Computed values

AgSn4Sb5 (100) surface (I4/mmm), 8.5 Å film | DFT (LDA) | work function Φ: 4.72 eV
MnIr4 (I4/m), (110) surface, 12.7 Å film | DFT (LDA) (remark: not the ground state) | work function Φ: 5.47 eV
HfZrO (11-20) surface (P3m1), 8.1 Å film | DFT-HSE06 | work function Φ: 2.90 eV
RuNi2Cu (110) surface (P4/mmm), 3.6 Å film | DFT (LDA) | work function Φ: 4.96 eV
Ta3V2Mo3 (Immm), (010) surface, 9.0 Å film | DFT-r2SCAN | work function Φ: 4.75 eV
Ni2CuGe4 (R-3m), (10-11) surface, 9.8 Å film | BEEF-vdW | work function Φ: 4.79 eV
Cu5Ge (100) surface (Cmmm), 3.6 Å film | DFT-PBEsol | work function Φ: 4.54 eV
CoNi2Sn4 (C2/m), (001) surface, 10.0 Å film | DFT-PBEsol | work function Φ: 4.20 eV
PtIn2 (311) surface (Fm-3m), 7.7 Å film | DFT-r2SCAN | work function Φ: 4.43 eV
Cu3SbTe4 (100) surface (I-42m), 15.1 Å film | DFT-r2SCAN | work function Φ: 5.09 eV
Nb4InC2P (11-20) surface (P-6m2), 4.8 Å film | DFT-HSE06 | work function Φ: 3.94 eV
Y2Au2Sn (101) surface (P42/mnm), 10.7 Å film | DFT-r2SCAN | work function Φ: 3.61 eV
PdNiP (100) surface (P4/nmm), 10.7 Å film | DFT-HSE06 | work function Φ: 5.24 eV
La2Cu2O5 (C2/m), (100) surface, 18.3 Å film | OFR2 (remark: doubtful) | work function Φ: 4.26 eV
Zr2InAl (P4/mmm), (110) surface, 6.5 Å film | r2SCAN+rVV10 | work function Φ: 3.88 eV
HfMn4As2 (001) surface (P42/mnm), 9.4 Å film | DFT-HSE06 (remark: doubtful) | work function Φ: 4.18 eV